| Compound | System | Theory | Remark | Result |
|---|---|---|---|---|
| Be+Zr co-substituted rocksalt AlN (cation-site fractions: 16.7% Be, 16.7% Zr) | zero pressure, one Al32Be8Zr8N48 SQS | DFT-PBEsol | not checked against measurements | a lattice parameter 4.158 Å |
| gaseous PCl3 | name: phosphorus trichloride | binary-encounter-Bethe (BEB) theory on G0W0 levels//ωB97X-D3(BJ) | not checked against measurements | Maxwellian electron-impact ionization rate coefficient at T_e = 2 eV 2.5e-16 m³/s; Maxwellian electron-impact ionization rate coefficient at T_e = 3 eV 2.4e-15 m³/s; Maxwellian electron-impact ionization rate coefficient at T_e = 5 eV 1.7e-14 m³/s; Maxwellian electron-impact ionization rate coefficient at T_e = 10 eV 9.5e-14 m³/s |
| chlorinated monoclinic HfO2(-111) surface holding 6.9 bridging and 2.3 terminal Cl per nm² | surface Hf atom (bonded to 4 O and 3 Cl, and to O of the adsorbate; 1.9 Å below the adsorbate-free surface's top heavy atom) beside intact adsorbed MeOH, coverage 0.76 × 10¹⁴ cm⁻² | r2SCAN ΔSCF on r2SCAN+rVV10 geometries | its lab check passed, but had no case like this; less sure for a transition metal in a compound | ΔE_B(Hf 4f7/2) relative to the substrate line 0.35 eV; initial-state Hf 4f7/2 chemical shift referenced to the substrate signal 0.38 eV; ΔBE_final(Hf 4f7/2) vs. substrate peak -0.03 eV |
| zinc-blende CdTe | V_Cd–F_Te center, charge -1, atom: Cd with 1 F at 2.21 Å and 3 Te at 2.82 to 2.88 Å, 2.2 Å from the defect | DFT-r2SCAN | - | ground-state Bader charge of Cd 0.81 e; change in Cd Bader charge relative to the perfect crystal 0.21 e |